Computed values

a collision-limit estimate on r²SCAN-D4//PBE0-D3(BJ) gives the gas-phase reaction WCl2 → WCl + Cl (remark: not checked against measurements; a ground state's spin is unsure) a log10 of an upper bound on the high-pressure rate constant in s⁻¹ (200 °C) of -32.8, a log10 of an upper bound on the high-pressure rate constant in s⁻¹ (300 °C) of -24.3 and a log10 of an upper bound on the high-pressure rate constant in s⁻¹ (400 °C) of -18.4. a collision-limit estimate on ωB97M-V//PBE0-D3(BJ) gives the gas-phase reaction Cu(nacnac)(PMe3) → Cu(nacnac) + PMe3 (nacnac: N,N'-dimethyl-2,4-pentanediiminato) (remark: not checked against measurements) a log10 of an upper bound on the high-pressure rate constant in s⁻¹ (200 °C) of 3.3, a log10 of an upper bound on the high-pressure rate constant in s⁻¹ (300 °C) of 6.0 and a log10 of an upper bound on the high-pressure rate constant in s⁻¹ (400 °C) of 7.8. a collision-limit estimate on ωB97M(2)//PBE0-D3(BJ) gives the gas-phase reaction Ag(dmp) → Ag + dmp (dmp: 3-dimethylaminopropyl) (remark: not checked against measurements) a log10 of an upper bound on the high-pressure rate constant in s⁻¹ (200 °C) of -2.8, a log10 of an upper bound on the high-pressure rate constant in s⁻¹ (300 °C) of 0.7 and a log10 of an upper bound on the high-pressure rate constant in s⁻¹ (400 °C) of 3.2. a collision-limit estimate on PBE0-D3(BJ) predicts that the gas-phase reaction Ga(nBu)Cl2 → GaCl2 + nBu (remark: not checked against measurements) has a log10 of an upper bound on the high-pressure rate constant in s⁻¹ (200 °C) of -12.1, a log10 of an upper bound on the high-pressure rate constant in s⁻¹ (300 °C) of -6.5 and a log10 of an upper bound on the high-pressure rate constant in s⁻¹ (400 °C) of -2.5. a collision-limit estimate on ωB97M(2)//PBE0-D3(BJ) gives the gas-phase reaction ZnMe(NEt2) → ZnMe + NEt2 (remark: not checked against measurements) a log10 of an upper bound on the high-pressure rate constant in s⁻¹ (200 °C) of -15.6, a log10 of an upper bound on the high-pressure rate constant in s⁻¹ (300 °C) of -9.6 and a log10 of an upper bound on the high-pressure rate constant in s⁻¹ (400 °C) of -5.4. a collision-limit estimate on ωB97M(2)//PBE0-D3(BJ) predicts that the gas-phase reaction ReCp(CO)2(CNMe) → ReCp(CO)(CNMe) + CO (CNMe: methyl isocyanide) (remark: not checked against measurements; a ground state's spin is unsure) has a log10 of an upper bound on the high-pressure rate constant in s⁻¹ (200 °C) of -14.7, a log10 of an upper bound on the high-pressure rate constant in s⁻¹ (300 °C) of -9.0 and a log10 of an upper bound on the high-pressure rate constant in s⁻¹ (400 °C) of -5.0. a collision-limit estimate on ωB97M(2)//PBE0-D3(BJ) predicts that the gas-phase reaction SiPhF3 → SiF3 + Ph (remark: not checked against measurements) has a log10 of an upper bound on the high-pressure rate constant in s⁻¹ (200 °C) of -32.1, a log10 of an upper bound on the high-pressure rate constant in s⁻¹ (300 °C) of -23.2 and a log10 of an upper bound on the high-pressure rate constant in s⁻¹ (400 °C) of -16.9. a collision-limit estimate on ωB97M-V//PBE0-D3(BJ) predicts that the gas-phase reaction AuI → Au + I (remark: not checked against measurements) has a log10 of an upper bound on the high-pressure rate constant in s⁻¹ (200 °C) of -9.4, a log10 of an upper bound on the high-pressure rate constant in s⁻¹ (300 °C) of -5.3 and a log10 of an upper bound on the high-pressure rate constant in s⁻¹ (400 °C) of -2.4. a collision-limit estimate on r²SCAN-D4//PBE0-D3(BJ) gives the gas-phase reaction LaCl3(NMe3) → LaCl3 + NMe3 (remark: not checked against measurements) a log10 of an upper bound on the high-pressure rate constant in s⁻¹ (200 °C) of 4.0, a log10 of an upper bound on the high-pressure rate constant in s⁻¹ (300 °C) of 6.6 and a log10 of an upper bound on the high-pressure rate constant in s⁻¹ (400 °C) of 8.4. a collision-limit estimate on PBE0-D3(BJ) gives the gas-phase reaction SiH3(NHEt) → SiH3 + NHEt (remark: not checked against measurements) a log10 of an upper bound on the high-pressure rate constant in s⁻¹ (200 °C) of -23.6, a log10 of an upper bound on the high-pressure rate constant in s⁻¹ (300 °C) of -16.2 and a log10 of an upper bound on the high-pressure rate constant in s⁻¹ (400 °C) of -11.1. a collision-limit estimate on ωB97M(2)//PBE0-D3(BJ) predicts that the gas-phase reaction AlCpMe2 → AlMe2 + Cp (remark: not checked against measurements) has a log10 of an upper bound on the high-pressure rate constant in s⁻¹ (200 °C) of -18.3, a log10 of an upper bound on the high-pressure rate constant in s⁻¹ (300 °C) of -11.7 and a log10 of an upper bound on the high-pressure rate constant in s⁻¹ (400 °C) of -7.1. a collision-limit estimate on ωB97M-V//PBE0-D3(BJ) predicts that the gas-phase reaction Ru(dmbd)(CO)3 → Ru(CO)3 + dmbd (dmbd: 2,3-dimethylbutadiene) (remark: not checked against measurements) has a log10 of an upper bound on the high-pressure rate constant in s⁻¹ (200 °C) of -10.4, a log10 of an upper bound on the high-pressure rate constant in s⁻¹ (300 °C) of -5.0 and a log10 of an upper bound on the high-pressure rate constant in s⁻¹ (400 °C) of -1.3.